First-principles data

Cd4PbSeTe4 [Imm2] by DFT-r2SCAN (remark: doubtful: the cell and its end members may not have kept one structure) → energy of mixing from PbCd4Te5 and PbCd4Se5 in the Imm2 structure 0.659 meV/atom
Cd4PbSe3Te2 [Cm] by DFT-HSE06 (remark: doubtful: it includes the strain energy of another functional's geometry) → energy of mixing from PbCd4Te5 and PbCd4Se5 in the Imm2 structure 1.53 meV/atom